When H₃Si-OH undergoing exchange with COF₂ is calculated with MP2 (PySCF, basis: jun-cc-pV(Q+d)Z), the E_rxn is -0.828 eV.